Computed values

compound  case  functional  remark  result
amorphous 1:1:4 indium-gallium-zinc oxide  nearest metal to an H on metal at an O vacancy holding one H (charge -1; with two electrons trapped on metals)  LAK ΔSCF on r²SCAN geometries  not checked against measurements; a learned potential made the glass; most sites may ionize in a larger cell; some sites include a lasting rearrangement of the glass; most sites are probably less stable than at charge +1  1σ of the Ga 2p CLS (N = 5 sites with Ga as that atom) 0.22 eV; 1σ of the Zn 2p CLS (N = 16 sites with Zn as that atom) 0.28 eV
amorphous In-Ga-Zn oxide (In:Ga:Zn = 2:1:3)  metal atom (of those within 4 Å) whose 1s level changes most at interstitial H (charge +1)  r²SCAN ΔSCF  not checked against measurements; a learned potential made the glass; some sites include a lasting rearrangement of the glass  1σ of the Ga 2p CLS (N = 4 sites with Ga as that atom) 0.22 eV; 1σ of the In 3d CLS (N = 12 sites with In as that atom) 0.32 eV
amorphous 2:1:2 indium-gallium-zinc oxide  metal with a share of the trapped electrons at interstitial H (charge -1; with two electrons trapped on metals)  r²SCAN ΔSCF  not checked against measurements; a learned potential made the glass; some sites may ionize in a larger cell; most sites include a lasting rearrangement of the glass; most sites are probably less stable than at charge +1  1σ of the Ga 2p CLS (N = 4 sites with Ga as that atom) 0.26 eV
amorphous Ga-Zn-O with Ga:Zn = 2:1  nearest metal to an H on metal at an O vacancy holding one H (charge +1)  LAK ΔSCF on r²SCAN geometries  not checked against measurements; a learned potential made the glass; some sites include a lasting rearrangement of the glass  1σ of the Ga 2p CLS (N = 23 sites with Ga as that atom) 0.35 eV
amorphous In-Ga-Zn oxide (In:Ga:Zn = 2:3:1)  metal atom (of those within 4 Å) whose 1s level changes most at an O vacancy (charge +2)  r²SCAN ΔSCF  not checked against measurements; a learned potential made the glass; some sites include a lasting rearrangement of the glass  1σ of the Ga 2p CLS (N = 18 sites with Ga as that atom) 0.37 eV; 1σ of the In 3d CLS (N = 14 sites with In as that atom) 0.35 eV; 1σ of the Zn 2p CLS (N = 4 sites with Zn as that atom) 0.41 eV
amorphous In-Ga-O with In:Ga = 1:5  nearest metal to an H on metal at an O vacancy holding one H (charge -1; with two electrons trapped on metals)  r²SCAN ΔSCF  not checked against measurements; a learned potential made the glass; some sites may ionize in a larger cell; some sites include a lasting rearrangement of the glass; most sites are probably less stable than at charge +1  1σ of the Ga 2p CLS (N = 22 sites with Ga as that atom) 0.36 eV